DFT results

r²SCAN run on Sc4TlPbB6 (P3m1) finished: ΔHf = -0.7 eV per atom
HSE06 run on SiTeCl2 (Cmcm) finished: ΔHf = -0.9 eV per atom
revTPSS run on epsilon1-Cu3Ge (Pmmn) finished: ΔHf = -0.1 eV per atom
r2SCANh run on pyrochlore Lu2V2O7 finished: ΔHf = -3.3 eV per atom
r2SCAN+rVV10 run on LuTaOs2 (Fm-3m) finished: ΔHf = -0.4 eV per atom
r2SCAN+rVV10 run on YTeF (P-6m2) finished: ΔHf = -2.9 eV per atom
r²SCAN run on SrZrO3 (Pnma) finished: ΔHf = -3.6 eV per atom [expt.: formation enthalpy -1767.3 kJ/mol, or -3.6634 eV/atom (298 K)]
HSE06 run on orthorhombic BaTiO3 finished: ΔHf = -3.2 eV per atom [expt.: BaTiO3 (P4mm): formation enthalpy -1659.8 kJ/mol, or -3.4405 eV/atom (298 K)]